crystal & case & theory & remark & gain of s electrons in the atom's sphere (relative to the same atom without the defect) \\
\hline
In-Ga-Zn oxide (amorphous, 2:1:2 metal atomic ratio) & In atom (with a share of the trapped electrons; neighbours O at 2.16, 2.19 and 2.21 Å; nearest metal Zn at 2.59 Å; 1.94 Å from the defect) at an O vacancy with one H 3.5 Å away (charge -1; as H on metal; the missing O was bonded to 1 In, 1 Ga and 1 Zn; the metals nearest to the vacant site are Zn at 1.7 Å, In at 1.9 Å, In at 2.4 Å, Zn at 3.3 Å and In at 3.4 Å) & DFT-r2SCAN & a learned potential made the glass; it may ionize in a larger cell; metals trap two of the electrons, and in HSE06 such forms are almost never as stable as charge +1 & 0.22 \\